Computed values

Q: What does r2SCAN+rVV10 give for SrZr(PO4)2 (P-1)?
A: The ΔE_f is -3.11 eV atom⁻¹.

Task: estimate the r²SCAN result for TaPd5Be4 (P4/mmm).
Answer: ΔE_f -0.53 eV atom⁻¹

Task: estimate the r2SCAN+rVV10 result for BiAsSe3 (R3m).
Answer: ΔE_f -0.23 eV atom⁻¹

Q: What does r²SCAN give for La2RuN3 (Immm)?
A: The ΔE_f is -1.11 eV atom⁻¹.

Task: estimate the r²SCAN result for CuGaGeS3 (P1) (no spin).
Answer: ΔE_f -0.40 eV atom⁻¹

Q: What does r2SCAN+rVV10 give for AgCuIn2Te2Se2 (C2)?
A: The ΔE_f is -0.41 eV atom⁻¹.

Task: estimate the r2SCAN+rVV10 result for thionyl difluoride (P2_1/c).
Answer: ΔE_f -1.65 eV atom⁻¹

Task: estimate the r²SCAN result for Sr8Mg40Ge16B (Fmmm) (no spin).
Answer: ΔE_f -0.29 eV atom⁻¹

Task: estimate the r²SCAN result for HfZnAl (Imma).
Answer: ΔE_f -0.44 eV atom⁻¹

Q: What does r²SCAN give for monoclinic BaBiO3 (C2/m)?
A: The ΔE_f is -2.00 eV atom⁻¹.

Q: What does r2SCAN+D4 give for I-Cu2MoS4 (I-42m)?
A: The ΔE_f is -0.53 eV atom⁻¹.

Task: estimate the r2SCAN+rVV10 result for La5Te5S2 (C2/m).
Answer: ΔE_f -2.04 eV atom⁻¹

Task: estimate the r²SCAN result for AgGeSiP3 (Cc).
Answer: ΔE_f -0.08 eV atom⁻¹

Task: estimate the r²SCAN result for Ba2Cu2HfS5 (C2/m).
Answer: ΔE_f -1.66 eV atom⁻¹

Q: What does r²SCAN give for Co5Al6 (Immm)?
A: The ΔE_f is -0.47 eV atom⁻¹.

Q: What does HSE06+D3 give for hexagonal cadmium(II) selenide?
A: The ΔE_f is -0.69 eV atom⁻¹.
As measured, it has a formation enthalpy of -144.8 kJ/mol.